Simulation summary

formula, case, theory, electron affinity [eV]
alpha-ThCl4, "(100) face, 12.9 Å thick layer", HISS, 3.6